Computed values

Q: What does r2SCAN meta-GGA give for Sr3Sc2O5Se in P4/mmm, #123?
A: The ΔHf is -3.27 eV/atom.

Q: What does r2SCAN meta-GGA give for Pd5CuP in P4/mmm, #123?
A: The ΔHf is -0.33 eV/atom.

Task: estimate the r2SCAN+U result for NbVO4 in P2/c, #13.
Answer: ΔHf -2.84 eV/atom

Q: What does r2SCAN+rVV10 give for KGdNb6Cl18 in R3, #146?
A: The ΔHf is -1.85 eV/atom.

Task: estimate the r2SCAN+rVV10 result for ordered Cs0.375Rb0.5Na0.125I in R-3m, #166.
Answer: ΔHf -1.67 eV/atom

Task: estimate the r2SCAN meta-GGA result for Ra2PdAmO6 in Fm-3m.
Answer: ΔHf -2.29 eV/atom

Task: estimate the r2SCAN meta-GGA result for Nb3VRu in C2/m.
Answer: ΔHf -0.17 eV/atom

Q: What does r2SCAN meta-GGA give for Rb7N12Se in R-3?
A: The ΔHf is -0.31 eV/atom.

Task: estimate the r2SCAN meta-GGA result for Ti2ZnB2 in Cmmm.
Answer: ΔHf -0.77 eV/atom

Task: estimate the r2SCAN+rVV10 result for BaLaS2F in P4/nmm, #129.
Answer: ΔHf -2.96 eV/atom

Q: What does r2SCAN meta-GGA give for La3MgAg4 in P4/mmm, #123?
A: The ΔHf is -0.21 eV/atom.

Q: What does r2SCAN meta-GGA give for WPd6Zn in P4/mmm, #123?
A: The ΔHf is -0.22 eV/atom.

Task: estimate the r2SCAN meta-GGA result for HoPdTl in P-62m, #189.
Answer: ΔHf -0.73 eV/atom

Q: What does r2SCAN meta-GGA give for Na3Mn3CrS8 in R-3m, #166?
A: The ΔHf is -1.08 eV/atom.

Q: What does r2SCAN meta-GGA give for Y5Pd2 in C2/c, #15?
A: The ΔHf is -0.53 eV/atom.

Q: What does r2SCAN+rVV10 give for KAgSrCl4 in P21/m?
A: The ΔHf is -2.03 eV/atom.

Q: What does r2SCAN meta-GGA give for CaYbAgSi3 in Fmmm, #69?
A: The ΔHf is -0.55 eV/atom.

Q: What does r2SCAN meta-GGA give for Rb(O2)3 in C2/c?
A: The ΔHf is -0.43 eV/atom.

Q: What does r2SCAN+rVV10 give for Cs2Tl2Te2Se in C2/m, #12?
A: The ΔHf is -0.78 eV/atom.

Q: What does r2SCAN+U give for Li2MnNpCl8 in P2/m, #10?
A: The ΔHf is -1.94 eV/atom.

Task: estimate the r2SCAN meta-GGA result for Fe4RhIr3 in Pmmm, #47.
Answer: ΔHf -0.21 eV/atom

Task: estimate the r2SCAN meta-GGA result for La2Pd3Ge2 in C2/m, #12.
Answer: ΔHf -0.87 eV/atom

Task: estimate the r2SCAN meta-GGA result for CuAu6 in P4/mmm, #123.
Answer: ΔHf 0.04 eV/atom

Q: What does r2SCAN meta-GGA give for K2MoO3(SeO3) in P21/c, #14?
A: The ΔHf is -1.85 eV/atom.

Task: estimate the r2SCAN+rVV10 result for Ag3TeS3Br in R3m, #160.
Answer: ΔHf -0.17 eV/atom

Task: estimate the r2SCAN meta-GGA result for LiScPdAl in F-43m, #216.
Answer: ΔHf -0.67 eV/atom

Q: What does r2SCAN meta-GGA give for Ca3Cu3Ga8 in C2/m, #12?
A: The ΔHf is -0.38 eV/atom.

Q: What does r2SCAN meta-GGA give for Ag6Si in P4/mmm, #123?
A: The ΔHf is 0.12 eV/atom.

Task: estimate the r2SCAN+U result for Sr2FeTaO6 in Fm-3m, #225.
Answer: ΔHf -3.02 eV/atom

Q: What does r2SCAN meta-GGA give for Hf4TaRu5 in P4/mmm, #123?
A: The ΔHf is -0.76 eV/atom.

Task: estimate the r2SCAN meta-GGA result for Li2PtH4 in I4/mmm, #139.
Answer: ΔHf -0.48 eV/atom

Task: estimate the r2SCAN meta-GGA result for Ag5InSn2 in I4/mmm, #139.
Answer: ΔHf 0.07 eV/atom